Computed values

According to r²SCAN+U, Ni15O16 (R-3m) has a net magnetic moment μ of 0.00 μB/atom.

At the r2SCAN level, PuAsN (Cmcm) shows a formation energy of -1.12 eV atom⁻¹.

According to r2SCAN, AlFeMn (P4/nmm) has a bandwidth of hyperbolic dispersion of 0.00 eV and a mean imaginary dielectric constant ε₂ due to interband transitions at wavelengths of 800 to 2500 nm of 42.

At the r2SCAN level, TaYCa2O6 (Pc) shows an elastic stiffness constant C11 of 219 GPa, an elastic stiffness constant C12 of 97.5 GPa, an elastic stiffness constant C13 of 71.4 GPa, an elastic stiffness constant C22 of 272 GPa, an elastic stiffness constant C23 of 87.1 GPa and an elastic stiffness constant C33 of 190 GPa.

At the r2SCAN level, BiAg4Pd3 (I4/mmm) shows a bulk elastic modulus of 112 GPa.

According to r2SCAN, Ni2ZrMg (Fm-3m) has a shear modulus G of 56.5 GPa, a modulus of elasticity in tension of 148 GPa, a Poisson's ratio ν of 0.31, a density ρ of 6.46 g/cm3, a hydrostatic bulk modulus of 128 GPa and a universal elastic anisotropy index of 0.24.

At the r²SCAN+rVV10 level, AgCuSn2Te4 (Fmm2) shows a real part of the relative permittivity at 633 nm of 7.6 and an imaginary dielectric function ε2(633 nm) of 6.9.

According to r2SCAN, GaCo3Mg2 (R-3m) has a distance between nearest cobalt atoms of 2.45 angstrom, a dNN(Co–Ga) of 2.46 angstrom and a dNN(Mg–Co) of 2.85 angstrom.

At the r²SCAN+rVV10 level, C5H6AgNO3 (P2_1) shows a mean net atomic charge of Ag from Bader analysis of 0.67 e, a mean net atomic charge of C from Bader analysis of 0.72 e, a mean net atomic charge of O from Bader analysis of -1.24 e, a mean net atomic charge of N from Bader analysis of -1.32 e and a mean net atomic charge of H from Bader analysis of 0.13 e.

At the r²SCAN+U+rVV10 level, Rb3NaCr2Br9 (P-3m1) shows a dNN(Cr–Br) of 2.52 angstrom, a dNN(Na–Br) of 2.80 angstrom and a dNN(Rb–Br) of 3.70 angstrom.

At the r2SCAN level, CaLaPt2 (Amm2) shows a DOS(EF) of 0.48 per eV per atom.

At the r²SCAN+U+rVV10 level, TiCrTlCl6 (C2/c) shows a per-atom electron population of the occupied Tl(6s) states of 2.0, a barycentre of the filled part of the Tl 6s band referenced to the valence band edge Ev of -4.41 eV, a per-atom electron population of the occupied Tl(6p) states of 0.7, a per-atom electron population of the occupied Cr(3d) states of 4.6, a barycentre of the filled part of the Cr 3d band referenced to the valence band edge Ev of -1.97 eV and a per-atom electron population of the occupied Ti(3d) states of 2.4.